Simulation summary

crystal & symmetry & system & theory & remark & result \\
\hline
ZrO$_{2}$ in the tetragonal P42/nmc phase with 6.25% germanium substitution on the cation sublattice & - & -3% biaxial strain relative to the polar phase's (001) plane, lowest-energy orientation for this phase, one Zr$_{30}$Ge$_{2}$O$_{64}$ SQS cell & GGA-PBEsol & the same calculation in r2SCAN+rVV10 missed its lab check & mean static permittivity (at fixed strain) 37.0; static permittivity normal to the film (at fixed strain, with its fourfold axis along the film's normal) 19.3; lowest principal static permittivity (at fixed strain) 19.2; middle principal static permittivity (at fixed strain) 41.0; highest principal static permittivity (at fixed strain) 50.6 \\
moly disilicide (MoSi$_{2}$) & I4/mmm & Ru at the Si position & r²SCAN & not checked against measurements; may not be converged with the cell's size & solution energy (against bulk Ru and bulk Si) 3.55 eV \\
gallium monoarsenide (GaAs) & F$\bar{4}$3m & As-site Ga in the core of the 30° As-core Shockley partial, Burgers vector 1/6⟨112⟩, line along ⟨110⟩, glide plane (111), core structure: glide set, with its core atoms paired along the line, one defect per 16.0 Å of line & dielectric-dependent r2SCAN hybrid on r2SCAN geometries & the same calculation in r2SCAN missed its lab check in Si; includes the potential of a charged line, which depends on the cell & binding energy to the dislocation (positive if they attract, charge -1) 1.25 eV \\
elemental silicon (Si) & - & substitutional Cl, lowest formation energy configuration for each q & r²SCAN & the spin is unsure & transition level above valence band (+1/0) 0.47 eV; pressure coefficient of the transition level's height above the valence band (+1/0) 8 meV/GPa; pressure coefficient of the transition level's depth below the conduction band (+1/0) -25 meV/GPa \\
gas-phase dissociation PMe2(iPr) → PMe(iPr) + CH3 & - & - & CCSD(T)//ωB97X-D3(BJ) & not checked against measurements & bond dissociation energy at 0 K 3.14 eV \\
gas-phase ion-pair formation e⁻ + Mo(NCMe) → Mo⁻ + MeCN⁺ + e⁻ & - & NCMe: acetonitrile & PBE0-D3(BJ)//ωB97X-D3(BJ) & not checked against measurements & thermochemical threshold energy at 0 K 12.17 eV \\
amorphous InGaZnO4 & - & O atom (of a hydroxyl; neighbours Zn at 1.93 Å (which has 4 O), In at 2.13 Å (6 O), Zn at 2.17 Å (5 O); H at 0.979 Å; 0.98 Å from the defect) at interstitial H (charge +1; as a hydroxyl; nearest metals Zn at 2.2 Å, Zn at 2.4 Å, In at 2.5 Å, Ga at 2.7 Å and Ga at 2.8 Å) & r2SCAN with a full core hole & such values missed their lab check; a learned potential made the glass & shift of the onset of the O K-edge absorption (relative to the same atom without the defect) 1.49 eV; shift of the centroid of the O K-edge absorption (relative to the same atom without the defect) 0.80 eV \\
the reaction O3* → O2* + O* on Ru(0001) precovered with 5.9 O per nm² & - & 1.02 nm² cell & RPBE//rev-vdW-DF2 & no saddle, as the path falls straight to the products; a reactant or product has no intact minimum & energy of the proposed path's top above the separately adsorbed products 2.30 eV; energy of the proposed path's top relative to the gas-phase reactant -2.12 eV \\
fluorite-type ScH2 & Fm-3m & r2SCAN structure & LAK & - & ballistic conductance per area (across the (001) plane) 0.544 ×10¹⁵ S/m²; ballistic conductance per area (across the (110) plane) 0.587 ×10¹⁵ S/m²; ballistic conductance per area (across the (111) plane) 0.621 ×10¹⁵ S/m² \\
Cu-decorated Σ5 (210)[001] symmetric tilt grain boundary in bcc Mo & - & substitutional at Mo site, 1.13 solute atoms/nm² & r²SCAN & - & shortest Cu-Mo distance 2.49 Å; Bader charge of the Cu solute -0.63 e; expansion normal to the boundary, relative to the clean one -0.05 Å \\
reaction Ti(CH3NCH2)* → Ti* + CH3NCH2* on Si-terminated C49-TiSi2(021) (axes a < c < b) & - & - & harmonic transition-state theory on rev-vdW-DF2 & this method missed its lab check on barriers; the surface itself rearranges & log10 of the forward rate constant in s⁻¹ (200 °C) -0.5; log10 of the forward rate constant in s⁻¹ (300 °C) 1.7; log10 of the forward rate constant in s⁻¹ (400 °C) 3.2; log10 of the backward rate constant in s⁻¹ (300 °C, per site at unit coverages) 6.2 \\
gaseous AlH2F & - & - & rev-vdW-DF2//r2SCAN+rVV10 & only r2SCAN+rVV10 has a lab check's verdict & dimerisation energy (per dimer, negative if bound) -1.78 eV \\
ordered Hf$_{0.5}$Zr$_{0.5}$O$_{2}$ & Cmmm & interstitial Na & r²SCAN & this charge state isn't settled & distance from the Na atom to its nearest neighbour, O (charge -1) 2.05 Å \\
2×1 reconstruction of Si(100) saturated with one Cl per dimer atom, compared against amorphous SiO$_{2}$ carrying 4.1 OH per nm² & - & initial uptake of GeCl4 with no inhibitor, precursor gas at 10 Pa & transition-state theory on r2SCAN+rVV10 (no better than guessing on published processes) & this method missed its lab check on sticking probabilities; first steps on ideal surfaces, not a film's selectivity; one patch of a glass that a learned potential made; the limits are for a further step that takes 1 s or no time; the reference surface relaxed to a lower form; the slab has a lower form; this approach missed its lab check on selectivity; uptake on Cl-terminated Si may be too high; uptake on SiO2 may be too high & lower limit of log10 of the uptake rate on Cl-terminated Si over that on SiO2 (400 °C) -19.5; lower limit of log10 of the uptake rate on Cl-terminated Si over that on SiO2 (500 °C) -18.6; lower limit of log10 of the uptake rate on Cl-terminated Si over that on SiO2 (600 °C) -17.8; upper limit of log10 of the uptake rate on Cl-terminated Si over that on SiO2 (400 °C) -11.2; upper limit of log10 of the uptake rate on Cl-terminated Si over that on SiO2 (500 °C) -9.6; upper limit of log10 of the uptake rate on Cl-terminated Si over that on SiO2 (600 °C) -8.4 \\
m-phase HfO$_{2}$(001) on an amorphous SiO$_{2}$ layer & - & Hf atom (bonded to 7 O at 1.93 to 2.63 Å and 1 H at 1.96 Å; bonded to the added H; 1.3 Å into the monoclinic HfO2 from the interface) at interstitial H (charge -1; 1.2 Å into the monoclinic HfO2 from the interface) in a stack & HSE06 ΔSCF & atoms' shifts narrowly missed their lab check; one small model of the interface; the frozen core made Hf's shifts 21% too large in test molecules & core-level Hf 4f binding-energy shift (relative to the same atom without the defect) -0.52 eV \\
interstitial O at the coincidence interface of B20 CoSi(001) with TiN(001) & - & area per solute 0.77 nm², supercell with 4:9 surface cells, rotation angle 0°, in-plane strains in TiN of -2.4% and -2.4% & RPBE & the same calculation in r2SCAN missed its lab check; an idealized interface, with no sites tried inside the TiN; the interface was relaxed in a higher electronic state; the host has moments that may be an artifact & Rice-Wang change in the work of separation per solute atom (negative if embrittling) (solute on the CoSi fracture surface) -0.64 eV \\